When Bi2TmO4I (P4/mmm) is calculated with r2SCAN+rVV10 (remark: 4f levels left out), the computed band gap is 1.87 eV.
We ran an optimally tuned hybrid with spin-orbit coupling on CdSO4 (Cmcm) and found that its computed band gap is 6.89 eV.